Computed values

## hexagonal gallium nitride, rhodium interstitial (Rh_{i}), charge +2, spin 1/2, about Cs symmetry, nucleus: Ga with 4 N at 1.82 to 2.07 Å and 1 Rh at 2.29 Å, 2.29 Å from the atom with the most spin
DD-PBE0 on HSE06 geometries results
remark: the isotropic part lacks core polarization
gallium-69 contact hyperfine constant: -29.3 MHz
dipolar hyperfine coupling T(⁶⁹Ga) (A∥ = A_iso + 2T): 1.53 MHz

## bare silicon (100) with p(2×2) dimer buckling, one impact of a neutral 25 eV Ne atom, incidence ⊥ surface, top-layer Si 1.79 Å off the incident axis, another Si 0.84 Å off it at depth 1.4 Å, slab T = 0 K, depth from the top host atom (+ below, − above)
r2SCAN molecular dynamics results
remark: one trajectory, not a mean
ΔPE at 208.4 fs: 14.63 eV
ΔPE at 544.4 fs: 7.24 eV

## F_O-doped MgZnO2 (Pmc21) at 3.12% site fraction, 1.3×10²¹ F/cm³, ordered alloy, periodic array of neutral dopants, site beside 2 Mg and 2 Zn, at the undoped r2SCAN lattice, site symmetry m, no spin-orbit coupling
TASK on r2SCAN geometries results
remark: not checked against measurements; another form is close in energy, and other methods may prefer it
electron–dopant scattering potential (rms matrix element × cell volume) for states 0.74 Å⁻¹ apart and 1.26 eV from the band edge: 39 eV Å³

## cassiterite (tin dioxide), substitutional iridium impurity at the tin site (Ir_{Sn}), charge +2, spin 1/2, about D2h symmetry
DD-PBE0 on HSE06 geometries results
N↑ − N↓ summed over all Ir atoms: 0.57 electrons
N↑ − N↓ summed over all O atoms: 0.43 electrons
N↑ − N↓ summed over all Sn atoms: 0.00 electrons